Simulation summary

Compound & Symmetry & Theory & Remark & Average In-site bond length (12 nearest neighbors) [Å] \\
\hline
monoclinic Al$_5$In$_3$ & P2/m, no. 10 & r²SCAN & doubtful: the cells may differ in a second way, such as a distortion that only some of them made, so their differences needn't come from the stated change & 3.092 \\